First-principles data

- BiTl3Cl6 (P42/m, #84): HSE06 calculated band gap E_g 3.52 eV
- palladium metaarsenate (P-31m, #162): HSE06 calculated band gap E_g 3.46 eV
- TlPt2Se3 (P-3m1): HSE06 calculated band gap E_g 0.57 eV
- Sc20Ti20BN30 (Cm), no spin: r²SCAN calculated band gap E_g 0.00 eV